First-principles data

We ran r2SCAN+rVV10 on the reaction Nb-O + HCl → Nb-Cl + H-O of one molecule with one Nb-O bond in amorphous Nb2O5 (at one 1.79 Å bond picked for a low transition state, with the attacked Nb bonded to 6 O, and the leaving O to 2 Nb at an angle of 144° to the bond, in the product) (remark: a learned potential made the glass; other bonds change too; the molecule falls apart with no barrier; the attacked bond doesn't fully break) and found that its separation between the Nb under attack and the departing O is 2.06 angstrom, its Nb–Cl distance (attacked atom to the molecule's Cl) is 2.67 angstrom, its interatomic distance between the reacting molecule's Cl and the migrating H is 3.28 angstrom and its distance between the leaving O and the transferred H is 0.98 angstrom.